First-principles data

When SbF3 (space group Pnma) is calculated with r²SCAN+rVV10 shifted to the HSE06 gap, the onset of direct absorption at 1 per μm is 6.30 eV, the calculated onset above band gap is 0.01 eV, the onset of direct absorption at 10 per μm is 6.40 eV, the direct absorption at 589 nm is 0.00 per μm and the efficiency of an ideal solar cell 0.5 μm thick by direct absorption is 0.0 %.

We ran r²SCAN+rVV10 on KCsO (space group #160) and found that its electron density of states mass is 0.39 m_e, its effective density of conduction states at 300 K is 6.1e+18 per cm³, its distance to the next conduction band is 2.93 eV, its hole mass is 5.2 m_e, its hole density of states mass is 16 m_e and its effective density of valence states at 300 K is 1.5e+21 per cm³.

We ran r²SCAN+U on CuMg30NiO32 (space group P4/mmm) and found that its effective density of valence states at 300 K is 6e+20 per cm³, its distance to the next valence band of its spin is 1.09 eV and its distance to the valence top of the other spin is 0.52 eV.

When B3N3H3F3 (space group R-3c) is calculated with r²SCAN+rVV10, the calculated band gap is 5.93 eV.

When ordered Mg1.5Zn0.5Au (space group #65) is calculated with r²SCAN (remark: metallic, and in good metals electrons carry most of the heat), the bulk over shear modulus is 2.51, the longitudinal sound speed is 3.78 km/s, the transverse sound speed is 1.93 km/s, the mean sound speed is 2.16 km/s, the Debye temperature is 248 K and the minimum lattice thermal conductivity is 0.63 W/(m K).

We ran r²SCAN+U on calcium manganese pyrophosphate (space group #2) and found that its mean Bader basin volume (Ca) is 12.3 Å³, its mean Bader basin volume (Mn) is 10.3 Å³, its mean Bader basin volume (P) is 2.8 Å³ and its mean Bader basin volume (O) is 14.6 Å³.

When Sn4BiAc3O14 (space group #166) is calculated with r²SCAN shifted to the HSE06 gap, the refractive index at 589 nm (across c) is 2.10 and the refractive index at 589 nm (along c) is 2.07.

We ran r²SCAN on Hf8C3P2N3 (space group #164) and found that its nearest neighbours (Hf–C) is 2.25 Å, its nearest neighbours (Hf–N) is 2.26 Å and its nearest neighbours (Hf–P) is 2.59 Å.

We ran r²SCAN+rVV10 on HfSeS (space group #11) and found that its nearest neighbours (Hf–S) is 2.54 Å and its nearest neighbours (Hf–Se) is 2.66 Å.

We ran r²SCAN on CuEuSmS3 (space group #62) and found that its mean electron mass is 0.93 electron masses.

When the 121Sb Mössbauer parameters of PtZnSbO6 (space group #163) is calculated with r²SCAN, the isomer shift against InSb (Sb) is 6.69 mm/s, the quadrupole coupling (Sb) is -3.34 mm/s, the field gradient Vzz (Sb) is 7.61 ×10²¹ V/m² and the field gradient's asymmetry (Sb) is 0.00.

When potassium arsenite (space group #57) is calculated with r²SCAN, the shear modulus is 15.6 GPa, the Young's modulus is 38.8 GPa, the Poisson ratio is 0.25, the density is 3.37 g/cm³, the hydrostatic bulk modulus is 21.5 GPa and the universal anisotropy index is 3.5.